Calculated properties

Fe5Rh in C2/m by r2SCAN+rVV10 (remark: doubtful: it includes the strain energy of another functional's geometry) => heat of formation -0.11 eV per atom
monoclinic ordered InAs₀.₈Sb₀.₂ in Cm, monoclinic, Inᵢ⁰, periodic cell with 30 atoms by HSE06 => theoretical HOMO-LUMO gap 0.000 eV
Hf3Pt2NiAl3 in P-62m, (10-10) surface, 18.3 Å film by PBEsol => electron work function 4.12 eV
triclinic Nb₃Te₅ in P1, triclinic, Va_Nb⁰ (site 2 of 6), 32-atom host supercell, Te-rich regime by r2SCAN-L (remark: doubtful: it includes the strain energy of another functional's geometry) => defect formation energy -1.70 eV
hexagonal Zr₃PdCu₂Al₃ in P6̄2m, hexagonal, Ag_Cu, 1/12 substitution by r2SCAN => density of electronic states g(E) within roughly 0.4 eV on either side of the Fermi level 0.506 states/eV per atom
Fe2Ni12AlGa in I4/mmm by MACE-MPA-0 (machine-learned potential) => compression modulus 191 GPa
trigonal ordered HfS₀.₇₅Se₀.₇₅Te₀.₅ in P3m1, trigonal, Va_Hf⁰ (site 1 of 4), periodic cell with 36 atoms by TM => density of electronic states g(E) within roughly 0.4 eV on either side of the Fermi level 0.347 states/eV per atom
BaZn3Ga4 in P4/mmm, Pb substituting for Ga, 1 in 16 by HSE06 (remark: doubtful: it includes the strain energy of another functional's geometry) => ΔE_sub 0.25 eV
rhombohedral GdTlSe₂(112̄0) in R3̄m, rhombohedral, film 8.3 angstroms in thickness by PBEsol => largest local spin magnetic moment μ_spin 6.935 Bohr magnetons
stannite-type Cu₂ZnSiTe₄ by HSE06 => theoretical largest energy gap near the Fermi level 1.105 eV, theoretical HOMO-LUMO gap 1.105 eV [lab value: band gap 1.47 eV (stannite, 300 K, direct)]
CsCl-type iron monosilicide, Hf_Fe, 1/16 substitution by optB88-vdW => density of electronic states g(E) within roughly 0.4 eV on either side of the Fermi level 0.548 states/eV per atom, spin polarization P close to the Fermi level 9.45 %, net spin magnetic moment per cell 1.901 Bohr magnetons, largest local spin magnetic moment μ_spin 0.266 Bohr magnetons
tetragonal Ni₂AuCu(100) in I4̄m2, tetragonal, film 5.5 angstroms in thickness by HSE06 (remark: doubtful) => spin polarization P close to the Fermi level -1.83 %